{"compound": "beta-SnS", "method": "r2SCAN+rVV10", "effective electron mass in the b direction [m₀]": 0.093, "electron effective mass me* along the c direction [m₀]": 0.67, "electron m* (∥ a) [m₀]": 0.79, "measured": "SnS (Pnma): electron mass 0.45 m_e (density-of-states, approximate); SnS (orthorhombic, Pnma): electron mass 0.45 m_e (density-of-states)"}
{"compound": "ordered Ge₀.₀₆₂₅Si₀.₉₃₇₅", "space_group": "P1, No. 1", "method": "DFT-r2SCAN", "effective electron mass at 8° to the ab-plane normal [m₀]": 0.30, "electron mass transverse to that direction [m₀]": 0.26}
{"compound": "K₂NpS₃", "space_group": "C2/m, No. 12", "method": "r2SCAN+rVV10", "electron m* (∥ a) [m₀]": 5.4}
{"compound": "Ca₂HgAsP", "space_group": "Cmc2₁, No. 36", "method": "DFT-r2SCAN", "effective electron mass in the b direction [m₀]": 0.15, "electron effective mass me* along the c direction [m₀]": 0.22, "electron m* (∥ a) [m₀]": 0.22}